## tetragonal yttrium oxychloride
DFT-r2SCAN results
calculated band gap: 5.61 eV